Simulation summary

formula, symmetry, case, functional, remark, result
(010) Zn3HgS4 surface, No. 8, film thickness 3.9 Å, HSE06@PBE, -, calculated lowest direct bandgap 3.553 eV
Pt3TaS8, -, freestanding sheet, DFT-PBEsol, doubtful, average DOS within approximately ±0.4 eV of the Fermi level 0.269 states/eV per atom